Calculated properties

When Al1 In1 O3 in R-3c, rhombohedral is calculated with DFT (PBE), the θD^el is 521.8 K.